GGA-PBEsol run on Ca2InGaN2 (P4mm) finished: volume per atom = 16.7 Å3/atom
r²SCAN run on CoGe(100) slab (Pnma), 8.0 Å thick (remark: doubtful: the cells may be in different spin or electronic states, so their differences needn't come from the stated change) finished: net magnetic moment μ = 0.61 μB per atom